PBEsol run on tetragonal Zr3Pd4Bi2As2 (I-42m) (remark: doubtful: the gap is so narrow that the bands may be inverted) finished: hole conductivity effective mass (directional harmonic mean) = 1.024 m_0
r2SCANh run on orthorhombic InS (Pnnm) (remark: doubtful: the result may owe much to the strain of another method's geometry) finished: calculated band gap = 2.33 eV; vs measured: band gap 1.9 eV (orthorhombic)
HSE06 run on rhombohedral Ni5Pd (R32) finished: magnetic moment per atom = 0.76 μB/atom
LDA run on YBiS3 (P21/m) finished: calculated band gap = 0.89 eV